First-principles data

r²SCAN predicts that Na2Mg2(SO4)3 [C2/c] has a magnetic moment per atom of 0.00 Bohr magnetons per atom.

r2SCAN+U predicts that Ti2VO5 [C2/c, monoclinic] has a magnetic moment per atom of 0.00 Bohr magnetons per atom.

phonons alone in r2SCAN, at 300 K gives CsCl-type ScIr an electron mean free path λ at 300 K (r2SCAN) of 110.2 nm.

r²SCAN predicts that a (210)-oriented Cu4AgSn surface [F-43m, cubic] has a specific surface energy of 1.29 J/m^2.

r2SCAN, harmonic predicts that Y3PdO [Cmcm, orthorhombic] has a min ω_opt(Γ) (r2SCAN, < 0 if imaginary) of 66 cm⁻¹, a highest zone-centre mode frequency from r²SCAN, neglecting LO–TO splitting of 302 cm⁻¹, a min. cell-doubling phonon freq. (r2SCAN, imaginary as negative) of 8 cm⁻¹, a phonon ω_min (r2SCAN, negative if imaginary, else 0) of 0 cm⁻¹, an ω_max (r2SCAN) of 324 cm⁻¹ and a r²SCAN mean phonon frequency of 152 cm⁻¹.

HSE predicts that PdVO3 [P-1, triclinic] (temperature: 300) (remark: without scattering by spins, k-mesh untested) has a κph at 300 K along the most thermally conductive direction, from the BTE at the HSE06 level of 11.23 W m⁻¹ K⁻¹, an isotropic average of κl at 300 K in the absence of isotopic disorder (HSE06 Boltzmann transport calculation) of 9.01 W m⁻¹ K⁻¹, a HSE06 lattice thermal conductivity in the a direction at 300 K from the phonon BTE of 9.41 W m⁻¹ K⁻¹, a lattice contribution to the thermal conductivity along b at 300 K (Boltzmann transport, HSE06 hybrid functional) of 5.88 W m⁻¹ K⁻¹ and a κL along c at 300 K (HSE06, phonon BTE) of 8.41 W m⁻¹ K⁻¹.

r²SCAN predicts that Na5ReO6 [C2/m] has a modulus of rigidity (G) of 45 GPa and an elastic modulus (E) of 110 GPa.

r2SCAN+rVV10 predicts that Ca2W3O8 [Cm, monoclinic] has a max. AOFM for longitudinal acoustic waves of 4.88 10⁻¹⁵ s³/kg, a max. Brillouin FOM (n⁷p²/ρv) of 397 10⁻⁹ m² s/kg, a pressure dependence of the mean index of refraction d⟨n⟩/dP of 2.72 10⁻³ per GPa and a maximum stress-optic coefficient of 9.48 per TPa.

r2SCAN+rVV10 predicts that Bi2SeS2 [R-3m, rhombohedral] has a r2SCAN-BTE phonon thermal conductivity at 300 K, maximised over all directions of 3.12 W m⁻¹ K⁻¹.

r²SCAN predicts that α-Co2Si has a hyperbolic bandwidth of 0.00 eV, a C* (CIE L*C*h) of 5, a L* of 79.4, a redness (a*) of 0.00, a b* component in CIE L*a*b* color space of 5 and a lowest plasma energy Ep over electric-field directions of 2.67 eV.

r2SCANh, of the electrons alone, at long wavelengths predicts that Sr2GaTaO6 [I4/m, tetragonal] has a birefringence δ of 0.007 and a refractive index of 2.001.

r²SCAN predicts that Mo3Cr2MnB4 [Amm2, orthorhombic] has a TDDFT absorption depth at 30.4 nm of 10.5 nm, a TDDFT absorption depth at 58.4 nm of 5.9 nm, a TDDFT reflectance at 30.4 nm of 1.39 % and a TDDFT reflectance at 58.4 nm of 33.0 %.